First-principles data

| Formula | Theory | Defect formation energy relative to the atom in c-Si and an equally charged host [eV] | ΔE of the hop [eV] |
|---|---|---|---|
| fluorine (q = -1) diffusing along Si³⁺–O–Si⁴⁺ bridge 22 (bond angle 141°) in SiO$_2$/Si(111) interface model A at a strain of -2.4% | r2SCAN (VASP, on a learned potential's structure) | -3.04 | 1.71 |